First-principles data

- Ir(111), with a quarter layer of O in fcc hollows (2×2), I atom (bonded to Hf) of intact adsorbed HfI4, coverage 0.98 per nm²: r2SCAN+rVV10 (remark: partly dissociated, with a bond stretched by over 18%; at best metastable, as a reacted form is lower; a bond of the surface opens) bond length I-Hf 2.77 Å, height above the adsorbate-free surface's top heavy atom 3.9 Å
- beryllium-doped wurtzite ZnO (25% of cation sites), fully relaxed, single Zn36Be12O48 SQS: PBEsol (remark: not checked against measurements) lattice constant a 3.092 Å, lattice constant c 4.991 Å
- fluorinated hexagonal La2O3(0001), with 15.0 F per nm², surface F atom (bonded to 2 La; 0.1 Å below the surface's top heavy atom; one of 3 alike): r2SCAN+rVV10 (remark: one of several forms of this termination; the surface is metastable, as it has a lower form) shortest bond length F-La 2.32 Å, longest bond length F-La 2.33 Å
- gas-phase dissociation GeMe3(NEt2) → GeMe2(NEt2) + CH3: PBE0-D3(BJ)//ωB97X-D3(BJ) (remark: not checked against measurements) bond dissociation energy at 0 K 3.16 eV